orthorhombic ordered Hf0.25Zr0.5Ti0.25O2 (space group C222, orthorhombic), applied [010]–[100] shear of +4.5% by DFT-PBEsol → lowest zone-centre optic mode frequency (negative when imaginary) 90.24 cm^-1, mean high-frequency relative permittivity 4.878, n_avg (long-wavelength limit, mean over directions) 2.208